| formula | space group | system | theory | remark | γ_surf [J m⁻²] |
|---|---|---|---|---|---|
| Ag3Cu4 | R-3m | (11-20) surface, 4.1 Å film | EAM (force field) | - | 1.17 |
| CuAl11 | C2/m | (100) surface, 21.7 Å film | AM05 | doubtful: it includes the strain energy of another functional's geometry | 0.99 |
| TaNiSi | P-62m | (10-10) surface, 21.2 Å film | PBEsol | - | 3.04 |
| Zn5SeTe4 | I-4m2 | (100) surface, 6.4 Å film | HSE06 | - | 0.31 |
| Y2Au2Bi | P4/mbm, #127 | (100) slab, 3.9 Å film | PBEsol | - | 1.05 |
| Ti5CN4 | I4/mmm, #139 | (110) slab, 6.3 Å film | TM | doubtful: it includes the strain energy of another functional's geometry | 1.70 |
| BeCuGaSe3 | Cm, #8 | (010) slab, 3.8 Å film | r²SCAN | - | 0.34 |
| FeNi6 | R-3 | (10-11) surface, 8.2 Å film | HISS | doubtful: it includes the strain energy of another functional's geometry | 1.71 |
| Ru5Ni3 | P-6m2, #187 | (11-20) slab, 5.3 Å film | r²SCAN | - | 3.08 |
| Y3CuZn2 | P4/mmm | (110) surface, 9.8 Å film | WC | doubtful: it includes the strain energy of another functional's geometry | 1.36 |
| ZrS | P4/nmm, #129 | (100) slab, 12.5 Å film | PBEsol | - | 1.29 |
| Rb4KF5 | I4/mmm, #139 | (100) slab, 3.9 Å film | SevenNet-l3i5+D3(BJ) (machine-learned potential) | - | 0.43 |